Computed values

## RuNi₃Nb₈ in C2/m
HSE results
volume: 15.6 Å³ per atom

## RuNb₅ in P4/mmm
GGA-PBEsol results
computed band gap: 0.00 eV